- La–Ga co-doped polar o-phase ZrO2 (Pca2_1) with La on 3.12% and Ga on 3.12% of cation sites, compensated by vacancies on 1.56% of O sites, fully relaxed, one Zr30LaGaO63 special quasirandom structure (SQS), single-domain, x_1 along the long axis and x_3 along P, with P referenced to fluorite: GGA-PBEsol (remark: not checked against measurements) d33 -3.3 pm/V, d31 -1.7 pm/V, d32 -4.0 pm/V, d15 -2.4 pm/V, d24 8.0 pm/V, d33,f (clamped film, along c) -5.12 pm/V
- AlN (wurtzite), Cr content 16.7% of cation sites, zero stress, single Al40Cr8N48 SQS, monodomain state: r²SCAN+rVV10 (remark: this method missed its lab check; the gap is narrow, which makes responses unsure; uncertain, as one strain is very soft) d33 8.9 pm/V, d31 -3.3 pm/V, d15 -1.5 pm/V
- Al0.83Sc0.17N (wurtzite), Lu content 16.7% of cation sites, zero stress, single Al32Sc8Lu8N48 SQS, monodomain state: HSE06 (remark: the same calculation in r2SCAN+rVV10 missed its lab check) d33 18.8 pm/V, d31 -7.2 pm/V, d15 -2.9 pm/V, d33,f (clamped film, along c) 10.37 pm/V
- polar orthorhombic (Pca21) ZrO2 with Sc on 12.5% of the cation sites and Nb on 12.5% of the cation sites, stress-free, one quasi-random Zr24Sc4Nb4O64 cell, single domain, axis 1 the long one and 3 along the polarization as counted from fluorite: r²SCAN (remark: not checked against measurements) d33 -1.9 pm/V, d31 -7.4 pm/V, d32 -3.2 pm/V, d15 -6.0 pm/V, d24 9.2 pm/V, d33,f (clamped film, along c) -4.48 pm/V
- zinc- and hafnium-codoped wurtzite Al0.75Sc0.25N, with 2.08% and 2.08% of cation sites occupied, respectively, zero stress, single Al34Sc12HfZnN48 SQS, monodomain state: r²SCAN+rVV10 (remark: this method missed its lab check) d33 15.0 pm/V, d31 -5.6 pm/V, d15 -2.8 pm/V, d33,f (clamped film, along c) 9.07 pm/V
- wurtzite GaN with Li on 8.33% of the cation sites and Hf on 16.7% of the cation sites, stress-free, one quasi-random Ga36Hf8Li4N48 cell, single domain: LDA (remark: the same calculation in r2SCAN+rVV10 missed its lab check) d33 9.8 pm/V, d31 -3.7 pm/V, d15 -4.0 pm/V, d33,f (clamped film, along c) 6.64 pm/V
- beryllium- and germanium-codoped wurtzite AlN, with 4.17% and 4.17% of cation sites occupied, respectively, zero stress, single Al44Be2Ge2N48 SQS, monodomain state: r²SCAN+rVV10 (remark: this method missed its lab check) d33 4.8 pm/V, d31 -2.0 pm/V, d15 -2.4 pm/V, d33,f (clamped film, along c) 3.75 pm/V
- wurtzite AlN with Zn on 16.7% of the cation sites and Hf on 16.7% of the cation sites, stress-free, one quasi-random Al32Zn8Hf8N48 cell, single domain: GGA-PBEsol (remark: the same calculation in r2SCAN+rVV10 missed its lab check) d33 14.8 pm/V, d31 -5.6 pm/V, d15 -3.7 pm/V, d33,f (clamped film, along c) 9.11 pm/V